Task: estimate the r²SCAN result for a (111̄) slab of monoclinic PbTiO₄ (P2/c, no. 13).
Answer: ΔE_ads of undissociated H₂ at the r²SCAN level -0.11 eV